Computed values

Bi2O2S (space group I4/mmm, no. 139), (100) slab, 3.8 Å film; PBEsol; CBM depth below vacuum: 3.38 eV